Compound	Space group	System	Theory	Substitution energy [eV]
yttrium scandium gallium nitride Y₂Sc₂GaN₅	R3̄m, rhombohedral	Pb on the Sc site (Pb(Sc)), site fraction 1/6	r2SCAN+rVV10	7.0